Q: What does HISS give for an Al dangling bond (backed by three N) near the interface of Si3N4 on the polar faces of Al0.25Ga0.75N (0.7 Å into the Al0.25Ga0.75N from interface 1, the metal face, (0001), of Al0.25Ga0.75N against Si3N4, total charge 0, reaction: among the atoms of Al-H + HF, a step that breaks Al-H and N-H and forms H-H) (remark: one path at one site in one model; a more direct path may be much lower; not checked against measurements)?
A: The ΔETS relative to a lone neutral passivated DB and HF gas is -0.23 eV.

Q: What does LAK on r2SCAN geometries give for an O atom (bonded to 1 In, 1 Ga and 2 Zn; 3.43 Å from the defect) at interstitial H (charge -1; as H on metal; nearest metals Ga at 1.6 Å, In at 2.1 Å, In at 2.7 Å, Zn at 3.3 Å and In at 3.4 Å) in amorphous form of InGaZnO4 (remark: such values missed their lab check; a learned potential made the glass; usually not the lowest form at this charge)?
A: The ¹⁷O QCC (C_Q) is -3.14 MHz.

Q: What does r2SCAN+rVV10 give for Si2H6 on clean TiN(100) (coverage 0.86 per nm², intact) (remark: this method missed its lab check)?
A: The adsorption energy, defined as E(adsorbate/surface) − E(surface) − E(free adsorbate) is -1.11 eV.

Q: What does harmonic transition-state theory on r2SCAN+rVV10//rev-vdW-DF2 give for decomposition of adsorbed CCCHCCC to adsorbed CCHCC and adsorbed C2 on Al/Ir-terminated IrAl(110) (remark: the same calculation in rev-vdW-DF2 missed its lab check on barriers)?
A: The decadic logarithm of the forward rate coefficient in s⁻¹ at 200 °C is -1.9, the decadic logarithm of the forward rate coefficient in s⁻¹ at 300 °C is 0.7, the decadic logarithm of the forward rate coefficient in s⁻¹ at 400 °C is 2.5 and the log10 kb (s⁻¹ per site, unit coverages) at 300 °C is 0.0.

Q: What does r2SCAN with HSE06 band edges give for the Ag interstitial in β-silicon nitride in No. 176 (in the growth that favours it most, with chemical potentials relative to the elements of 0 eV for Ag) (remark: a lower state may be missing; not checked against measurements)?
A: The formation energy (charge +1, Fermi level at VBM) is 0.22 eV, the formation energy (charge 0, Fermi level at VBM) is 4.69 eV, the formation energy (charge -1, Fermi level at VBM) is 9.34 eV, the formation energy (charge -2, Fermi level at VBM) is 14.72 eV, the formation energy (charge -3, Fermi level at VBM) is 19.99 eV and the E_form (EF at midgap) is 3.11 eV.

Task: estimate the DD-r2SCAN result for a complex of the F interstitial and substitutional Ti on the Hf site in monoclinic hafnia (in its lowest form at each charge) (remark: the supercell may bias an open shell's anisotropy; not checked against measurements).
Answer: dE_f/dε_∥ ((001) biaxial strain, tension positive, charge state -2, EF = E_VBM) 11 meV/% and rate of change of formation energy with axial tensile strain, stress applied along [100] only, charge -2, electron chemical potential at the valence band maximum -45 meV/%

Q: What does binary-encounter-Bethe (BEB) theory on Hartree-Fock orbitals with an ωB97M-V threshold give for gaseous Mo(PH3) (name: (phosphine)molybdenum) (remark: not checked against measurements; Hartree-Fock's electronic state may differ from DFT's; a species has a lower, rearranged form)?
A: The electron-impact ionisation rate coefficient for Maxwellian electrons at kT = 2 eV is 2.9e-15 m³/s, the electron-impact ionisation rate coefficient for Maxwellian electrons at kT = 3 eV is 1.1e-14 m³/s, the electron-impact ionisation rate coefficient for Maxwellian electrons at kT = 5 eV is 3.8e-14 m³/s and the electron-impact ionisation rate coefficient for Maxwellian electrons at kT = 10 eV is 1.2e-13 m³/s.

Task: estimate the rev-vdW-DF2 result for the dissociation of adsorbed CH2OH into adsorbed HCHO and H on Mo(111) (remark: this method missed its lab check).
Answer: reaction barrier measured from the adsorbed reactant 0.44 eV